Formula  Symmetry  Case  Functional  Result
SnSr2I6  C2/m  biaxially strained by +1.5% in the (001) plane  rVV10  lowest optical phonon at the zone centre (negative if imaginary) 17.07 cm⁻¹
AlGaSb2  R3m  biaxially strained by +1.2% in the (0001) plane  r2SCAN  volume 29.8 Å³/atom